First-principles data

We ran revPBE on Al$_{2}$Ru (No. 164) (lattice parameters set to Al$_{2}$Cu values) (remark: without LO-TO splitting) and found that its highest Γ-point phonon frequency is 351 cm^-1.
When a free-standing 2D crystal of ScSbSe$_{2}$Te is calculated with DFT (LDA) (remark: without LO-TO splitting), the highest Γ-point phonon frequency is 261 cm^-1.